Simulation summary

r2SCAN run on BiSb3SeTe5, 2D sheet finished: EA = 4.23 eV